crystal & symmetry & case & method & remark & equilibrium activation energy Q for diffusion via Os vacancies in the Os-rich limit, measured from its lowest-energy site [eV] & equilibrium activation energy Q for diffusion via Al vacancies in the Os-rich limit, measured from its lowest-energy site [eV] & equilibrium activation energy Q for diffusion via Os vacancies in the Al-rich limit, measured from its lowest-energy site [eV] & equilibrium activation energy Q for diffusion via Al vacancies in the Al-rich limit, measured from its lowest-energy site [eV] \\
\hline
OsAl & Pm-3m & solute Co atoms, Δμ$_{i}$ ≤ 0 and vacancy E$_{f}$ ≥ 0 as the only bounds on the rich limits, no limits from other compounds & r²SCAN & this method missed its lab check; this route is in doubt & 4.18 & 6.81 & 3.29 & 9.47 \\